Calculations on Sr2LaBiO6 (P21/c) with r²SCAN yield a D_calc of 6.47 g/cm3 and a cohesive energy Ec of 5.28 eV atom⁻¹.

With r²SCAN, we obtain for cubic VSrO3 (Pm-3m, no. 221) a D_calc of 5.47 g/cm3, a ΔE vs. competing phases of -15 meV atom⁻¹, a cohesive energy Ec of 6.04 eV atom⁻¹ and an electronic density of states at the Fermi level N(EF) of 0.27 per eV per atom.

With r²SCAN, we obtain for CaC2 (I4/mmm) a D_calc of 2.23 g/cm3, a ΔE vs. competing phases of 94 meV atom⁻¹ and a cohesive energy Ec of 5.91 eV atom⁻¹. In experiments on CaC2 (I4/mmm), the density is 2.22 g/cm³ (C11 tetragonal).

With GGA-PBE, we obtain for PbSr2 (Pnma, no. 62) a D_calc of 5.31 g/cm3, a ΔE vs. competing phases of -70 meV atom⁻¹, a cohesive energy Ec of 2.61 eV atom⁻¹ and an electronic density of states at the Fermi level N(EF) of 0.01 per eV per atom.

With r²SCAN, we obtain for CdZnTe2 (P-4m2) a D_calc of 5.66 g/cm3, a ΔE vs. competing phases of 13 meV atom⁻¹ and a cohesive energy Ec of 2.33 eV atom⁻¹.

Calculations on PtBaP (P2_13, no. 198) with r²SCAN yield a D_calc of 8.51 g/cm3, a cohesive energy Ec of 4.96 eV atom⁻¹ and an electronic density of states at the Fermi level N(EF) of 0.31 per eV per atom.

Calculations on Bi2YO4Cl (P4/mmm, no. 123) with r2SCAN+rVV10 yield a D_calc of 7.66 g/cm3, a ΔE vs. competing phases of -88 meV atom⁻¹ and a cohesive energy Ec of 5.07 eV atom⁻¹.

With r2SCAN+rVV10, we obtain for PuAsTe (P4/nmm, no. 129) a D_calc of 9.66 g/cm3, a ΔE vs. competing phases of 22 meV atom⁻¹, a cohesive energy Ec of 4.23 eV atom⁻¹ and an electronic density of states at the Fermi level N(EF) of 0.38 per eV per atom.

Calculations on Fe2BaOS2 (Pmmn, no. 59) with GGA-PBE yield a D_calc of 4.58 g/cm3, a ΔE vs. competing phases of 37 meV atom⁻¹ and a cohesive energy Ec of 4.75 eV atom⁻¹.

Calculations on Cr2SiO4 (Fddd, no. 70) with r2SCAN+U yield a D_calc of 4.23 g/cm3.

Calculations on Ni3Ti-type Pd3Zr with GGA-PBE yield a D_calc of 10.43 g/cm3, a ΔE vs. competing phases of -145 meV atom⁻¹, a cohesive energy Ec of 5.16 eV atom⁻¹ and an electronic density of states at the Fermi level N(EF) of 0.21 per eV per atom.

Calculations on IrGaSe2 (Pmc2_1, no. 26) (without spin polarization) with r2SCAN+rVV10 yield a D_calc of 8.89 g/cm3, a cohesive energy Ec of 4.44 eV atom⁻¹ and an electronic density of states at the Fermi level N(EF) of 0.303 per eV per atom.